First-principles data

Formula & Symmetry & Method & Enthalpy of formation [eV atom⁻¹] \\
\hline
NaRhPtBi & No. 216 & MACE-MPA-0 (machine-learned potential) & -0.1 \\